Calculated properties

Task: estimate the r²SCAN+rVV10 result for tetrakis(tert-butoxo)hafnium adsorbed on a full inhibitor layer of ethanol (bound by EtOH → C2H5O* + ½ H2; 5.7 per nm²) on bare Ru(0001) (1.57 nm² cell).
Answer: shortest intermolecular H···H contact (molecule to inhibitor) 2.15 angstrom, height of the precursor's Hf relative to the undisturbed layer's topmost non-H atom 3.5 angstrom and Bader net charge of the adsorbate 0.01 e

Q: What does r²SCAN on r²SCAN+rVV10 geometries give for a surface Mo atom (bonded to 2 O and 10 Mo, and to O of the adsorbate; 1.1 Å below the adsorbate-free surface's top heavy atom) beside intact adsorbed EtOH on 0.5 ML O(3-fold hollow)/Mo(110)-(2×1) (coverage 0.89 per nm²)?
A: The Q_Bader of Mo (ground state) is 0.71 e and the Bader atomic charge q(Mo) in the core-hole final state, hole charge counted is 0.25 e.

Task: estimate the r²SCAN on HSE06 geometries result for the O(i)–Hf(In) complex in monoclinic InGaZnO4 in P2/m (Ga and Zn ordered in rows, charge 0, spin 1/2, on the In site with 6 O at a mean 2.19 Å, about Cs symmetry, nucleus: In with 6 O at 2.13 to 2.28 Å, 3.04 Å from the atom with the most spin, mean of 2 alike) (remark: this charge is never the stable one; the isotropic part lacks core polarization).
Answer: A_iso(¹¹⁵In) -12.1 MHz and anisotropic ¹¹⁵In hyperfine interaction constant b (A∥ = a + 2b) -0.25 MHz

Task: estimate the r²SCAN+rVV10 result for monoclinic (P21/c) ZrO2 with Ce on 6.25% of the cation sites (clamped to the polar phase's (111) plane at +1% biaxial strain, in its own lowest orientation, one quasi-random Zr30Ce2O64 cell) (remark: not checked against measurements).
Answer: calculated VBM–CBM gap (counting any defect levels) 2.63 eV

Q: What does PBEsol ΔSCF on r²SCAN+rVV10 geometries give for a C atom (bonded to 3 H and N; one of 2 alike) of intact adsorbed HNMe2 on bare (0001) face of beta-Si3N4 (coverage 0.67 per nm²) (remark: not checked against measurements; the surface is metastable, as it has a lower form)?
A: The core-level C 1s binding-energy shift (relative to C bonded to 3 H and N in gaseous HNMe2) is 0.26 eV.

Task: estimate the r²SCAN on r²SCAN+rVV10 geometries result for a vacuum-separated Hf0.5Zr0.5O2 (010) slab containing 6 cation planes and constructed from the non-centrosymmetric orthorhombic structure (space group Pca2_1) (polar axis c, Hf and Zr in alternate planes, with 1 × (O replaced by 2 Cl) on each face per 27 Å² cell) (remark: not checked against measurements).
Answer: surface energy (mean of both faces, relative to the crystal and free HCl and H2O at 0 K) 1.09 J m-2, total energy referenced to the monoclinic (P21/c) bulk crystal and isolated HCl and H2O at T = 0 K 356.5 meV per cation, energy of the parent bulk crystal relative to the bulk monoclinic (P21/c) phase 54.6 meV per cation, reaction energy ΔEr of the pristine film with HCl, releasing H2O, per O replaced by 2 Cl (negative if favourable) -1.440 eV and magnitude of the vacuum potential step across the slab 0.00 eV

Q: What does ωB97M-V//ωB97X-D3(BJ) give for gaseous MoOCl(NEt2) (name: chloro(diethylamido)oxomolybdenum) (remark: not checked against measurements)?
A: The vertical photodetachment energy of the anion is 1.49 eV.

Q: What does transition-state theory on HSE06-D3(BJ)//r²SCAN+rVV10 give for the etch step (*Si)SiHF2 + HCl(g) → *SiH + SiHClF2(g) (HCl breaking the last Si-Si back bond) on Si(111):H (1 H per top Si) (1.15 nm² cell) (remark: r2SCAN+rVV10 missed its lab check on barriers)?
A: The log₁₀[r(1 Torr, 25 °C)/s⁻¹] for reaction from the gas phase (r per free site) is -19.1, the log₁₀[r(1 Torr, 250 °C)/s⁻¹] for reaction from the gas phase (r per free site) is -10.0, the log₁₀[r(1 Torr, 600 °C)/s⁻¹] for reaction from the gas phase (r per free site) is -5.0, the log10 k (k in s⁻¹, reaction from the adsorbed state, 25 °C) is -13.2 and the log10 k (k in s⁻¹, reaction from the adsorbed state, 250 °C) is -2.8.

Q: What does DD-r²SCAN give for the point defect P(O) in bixbyite In2O3 in Ia-3 (net spin 1 μB at charge +2 and 0 μB at charge +1) (remark: it has rearranged away from the named sites; one charge is never the lowest (negative U); the host also self-traps holes; from an extrapolated curve; such barriers missed their lab check, and real ones can be far lower)?
A: The hole capture barrier Eb (classical, CCD, initial charge state q = +1) is 0.55 eV.

Q: What does ωB97M(2)//PBE0-D3(BJ) give for the gas-phase reaction La(OEt)3 + NH3 → La(NH2)(OEt)2 + EtOH (remark: not checked against measurements; the saddle lies below the separated products; the reactants first form a complex; the barrier from the reactants' complex may be much higher)?
A: The enthalpy of activation at 298 K (one step, relative to separated reactants) is -5.1 kJ mol⁻¹.

Task: estimate the r²SCAN on r²SCAN+rVV10 geometries result for an isolated slab of 6 cation layers cleaved from bulk rutile GeO2 (P42/mnm) along the (101) plane (2×1 cell, with 2 H2O taken up on each face per 46 Å² cell) (remark: the same calculation in r2SCAN+rVV10 missed its lab check).
Answer: surface energy (mean of both faces, relative to the crystal and free H2O at 0 K) 0.57 J m-2 and ΔE per adsorbed H2O with respect to the clean film (negative when adsorption is favored) -1.765 eV

Task: estimate the DFT-PBEsol result for hexagonal Os in P6_3/mmc.
Answer: unit cell dimension a 2.729 angstrom and cell length c 4.308 angstrom
Measurements on it find a = 2.74, c = 4.32 Å (hcp, 298 K).

Task: estimate the ωB97M-V//ωB97X-D3(BJ) result for the gas-phase dissociative electron attachment e⁻ + Ti(MeCp)Cl3 → TiCl3⁻ + MeCp (remark: not checked against measurements).
Answer: thermochemical onset at 0 K 0.80 eV

Q: What does ωB97M-V//ωB97X-D3(BJ) give for electron-impact ion-pair formation from gas-phase NbO(OH)2 yielding NbO(OH)⁺ and OH⁻ (remark: not checked against measurements)?
A: The thermochemical onset at 0 K is 10.92 eV.

Q: What does optB88-vdW//rev-vdW-DF2 give for CH3CC adsorbed on Mo/N-terminated β-Mo2N(001) (remark: the same calculation in rev-vdW-DF2 missed its lab check)?
A: The reaction energy of formation from gaseous CH4 and gaseous H2 is 2.46 eV.

Task: estimate the harmonic transition-state theory on r²SCAN+rVV10//rev-vdW-DF2 result for the decomposition of chemisorbed or physisorbed CHNH to surface-bound CNH and H on Si/Ti-terminated Ti5Si3(0001) (remark: the same calculation in rev-vdW-DF2 missed its lab check on barriers; run without spin, with rev-vdW-DF2's change with spin added; the program warned about an electronic state; the barrier may be too low, as DFT didn't follow the whole path).
Answer: log10 of the forward rate constant in s⁻¹ at 200 °C 2.8, log10 of the forward rate constant in s⁻¹ at 300 °C 4.6, log10 of the forward rate constant in s⁻¹ at 400 °C 6.0 and 300 °C reverse rate constant per site at unit coverages, log10(k/s⁻¹) -2.1